Simulation summary

Compound	System	Theory	Remark	Al 2p3/2 binding energy shift relative to the substrate peak [eV]
hydroxylated α-Al2O3(0001), with 5.1 terminal OH and 5.1 bridging OH per nm²	surface Al atom (bonded to 4 O, and to O of the adsorbate; 1.6 Å below the adsorbate-free surface's top heavy atom) beside intact adsorbed MeOH, coverage 0.73 per nm²	PBEsol ΔSCF on r2SCAN+rVV10 geometries	a bond of the surface opens	0.74
bare AlN(10-10)	surface Al atom (bonded to 3 N, and to O of the adsorbate; level with the adsorbate-free surface's top heavy atom; one of 2 alike) beside reacted hexafluoroacetylacetone (enol) (split into C5H2F5O2 (on Al and N) and F (on Al)), coverage 1.08 per nm²	PBEsol ΔSCF on r2SCAN+rVV10 geometries	its lab check passed, but had no case like this; other products may be lower	1.08